Calculated properties

compound  space group  method  volume [Å³ per atom]
Ra₄Sb₄Se₁₁  No. 58  r2SCAN+rVV10  31.7
NiMnV₄O₁₂  No. 5  r2SCAN+U  13.6